DFT results

With PBEsol, we obtain for the monoclinic ordered InAs0.5Sb0.5 (010) surface (Cm) (5.7 Å thick) an average nearest-neighbour interatomic distance of 2.848 Å, a slab thickness between the outermost nuclei of 3.738 Å and a separation of the closest pair of atoms of 2.820 Å.

With PBEsol, we obtain for the (010) surface of monoclinic LiYO2 (P21/c) (9.1 Å film) an average nearest-neighbour interatomic distance of 1.953 Å, a slab thickness between the outermost nuclei of 7.355 Å and a separation of the closest pair of atoms of 1.826 Å.

With r2SCAN, we obtain for the rhombohedral K1 O3 Sb1 (10-11) surface (R-3) (4.5 Å thick) an average nearest-neighbour interatomic distance of 2.070 Å, a slab thickness between the outermost nuclei of 3.568 Å and a separation of the closest pair of atoms of 1.844 Å.

With PBE+D3(BJ), we obtain for a sheet of 3R-MoSSe (R3m) (4 layers) an average nearest-neighbour interatomic distance of 2.446 Å, a vertical height h between the lowest and highest atoms of 21.87 Å and a mean interlayer d-spacing of 6.209 Å.